DFT results

Crystal & Space group & Method & Remark & Heat of formation [eV/atom] & lab value \\
\hline
rhombohedral Ca$_{2}$BiS & #166 & hybrid DFT (HSE06) & doubtful: it includes the strain energy of another functional's geometry & -1.5 & - \\
tetragonal YPtAg$_{2}$ & #139 & DFT-PBEsol & - & -0.6 & - \\
orthorhombic UReB$_{4}$ & #65 & rVV10+SOC & doubtful: it includes the strain energy of another functional's geometry & -0.5 & - \\
hexagonal ZrCu$_{2}$Sn & #194 & r2SCAN+SOC & doubtful: it includes the strain energy of another functional's geometry & -0.3 & - \\
monoclinic LaGaSe$_{2}$ & #6 & PET-MAD-S 1.6+D3(BJ) (machine-learned potential) & - & -1.6 & - \\
monoclinic MnAg$_{7}$AuCu$_{2}$ & #8 & DFT (LDA) & doubtful: it includes the strain energy of another functional's geometry & 0.1 & - \\
rhombohedral Ba$_{2}$IrNiZn$_{6}$ & #166 & DFT (r2SCAN) & - & -0.3 & - \\
PtTe2 & P63mc & PET-OMAD-S (machine-learned potential) & doubtful: it includes the strain energy of another functional's geometry & -0.3 & PtTe2 (P-3m1): formation enthalpy -14 kcal/mol (298 K) \\
trigonal V$_{3}$SnSe$_{8}$ & #164 & BEEF-vdW & - & -0.5 & - \\
orthorhombic Mg$_{4}$SnTe$_{5}$ & #44 & DFT (r2SCAN) & - & -0.8 & - \\
orthorhombic FeCoNi$_{5}$Pt & #71 & DFT (r2SCAN) & - & -0.1 & - \\
orthorhombic Ir$_{2}$Si & #62 & SevenNet-l3i5 (machine-learned potential) & - & -0.5 & - \\
tetragonal CsKS & #129 & r2SCAN+D3(BJ) & - & -1.3 & - \\
SrCaMg6 & P4/mmm & MS1 & doubtful: it includes the strain energy of another functional's geometry & 0.0 & - \\
orthorhombic Y$_{3}$C & #71 & DFT (r2SCAN) & - & -0.3 & - \\
tetragonal LaRhGeO & #129 & TM & doubtful: it includes the strain energy of another functional's geometry & -2.0 & - \\
trigonal Rb$_{2}$YScS$_{4}$ & #164 & BEEF-vdW & doubtful: it includes the strain energy of another functional's geometry & -1.9 & - \\
monoclinic Ta$_{4}$SeS$_{11}$ & #6 & r2SCAN+D3(BJ) & - & -1.0 & - \\
FrNa2Li2CuP2 & C2/m & hybrid DFT (HSE06) & - & -0.4 & - \\
tetragonal K$_{2}$MgGeSe$_{4}$ & #121 & TM & doubtful: it includes the strain energy of another functional's geometry & -1.0 & - \\
trigonal BiGaTeO$_{6}$ & #149 & SevenNet-l3i5 (machine-learned potential) & - & -1.4 & - \\
tetragonal Zr$_{5}$Se$_{4}$ & #87 & MACE-MPA-0 (machine-learned potential) & - & -1.2 & - \\
Nb5MoN6 & P-31m & PET-MAD-S 1.6 (machine-learned potential) & - & -1.1 & - \\
monoclinic RuNi$_{4}$Al$_{5}$ & #12 & r2SCAN+rVV10 & doubtful: it includes the strain energy of another functional's geometry & -0.7 & - \\
monoclinic HgAl$_{3}$GaSb$_{4}$Te & #6 & DFT (r2SCAN) & - & -0.2 & - \\
orthorhombic HfTi$_{2}$Sb & #63 & DFT (LDA) & doubtful: it includes the strain energy of another functional's geometry & -0.4 & - \\
K2SiP2 & Ibam & MACE-MPA-0+D3(BJ) (machine-learned potential) & - & -0.5 & - \\
LuAuSi & P-6m2 & r2SCAN+SOC & doubtful: it includes the strain energy of another functional's geometry & -0.9 & - \\
orthorhombic ZrIBr$_{2}$ & #63 & DFT (LDA) & doubtful: it includes the strain energy of another functional's geometry & -1.6 & - \\
rhombohedral Ba$_{3}$Si$_{2}$GeO$_{9}$ & #166 & DFT-PBEsol & - & -2.7 & - \\
Y6Ni2LiCu3Al6 & P-6 & PET-OMat-S (machine-learned potential) & - & -0.5 & - \\
orthorhombic LiAg$_{3}$Bi$_{4}$Zr$_{2}$O$_{8}$Se$_{4}$ & #21 & DFT (r2SCAN) & - & -1.6 & - \\